Simulation summary

formula, symmetry, case, method, computed band gap [eV]
PtCl3I, C2/m, -2.4% biaxial strain in the (001) plane, HSE06+D3(BJ), 1.3
VNi6Bi, P4/mmm, -2% biaxial strain in the (001) plane, DFT (LDA), 0.0